formula; space group; system; theory; theoretical band gap [eV]; experiment
Cl4 Cs2 O2 Os1(100); I4/mmm, #139; 3.6 Å thick; HSE06 hybrid DFT; 3.52; -
intermetallic Ag₉Cu(110); P4/mmm, #123; 8.1 Å thick; DFT-LDA; 0.00; -
uranium tungsten carbide UWC₂; Pnma, #62; (001) slab, 11.0 Å thick; PBEsol+SOC; 0.00; -
Al1 Ba1 Ga1 O7 Sb2; R3, #146; -; PBE0; 5.16; -
ilmenite-type CuVO3; R-3; -; HSE06 hybrid DFT; 1.69; -
I4 P3 Sb1 Zn4; Cm, #8; -; rev-vdW-DF2; 0.00; -
Nb6NiCu; I4/mmm; (100) surface, 4.6 Å film; r2SCAN meta-GGA; 0.00; -
potassium gold carbide KAuC₂; P4/mmm, #123; -; DSH; 3.65; -
Cd3HgS3Se; Cm; (010) surface, 8.4 Å film; DFT (PBEsol); 1.49; -
zirconium titanium gallium carbide Zr₅TiGa₂C₂; Amm2, #38; -; HISS; 0.00; -
cubic SnTe(11-20); -; 17.8 Å thick; vdW-DF2; 0.39; bulk SnTe (NaCl type, Fm-3m): band gap 0.18 eV (at L)
rubidium cobalt bismuth chloride RbCoBiCl₆; P312, #149; (11-20) slab, 6.7 Å thick; HISS; 5.02; -